First-principles data

Compound	Symmetry	Theory	Theoretical density [g/cc]	Average distance from each atom to its closest neighbor [Å]	Unit cell dimension a [Å]	Unit-cell parameter c [Å]	Mean distance between the Pd site and its first-shell neighbors [Å]
Hf5Pd3	P4/mmm	r²SCAN	13.18	2.870	3.267	14.30	2.991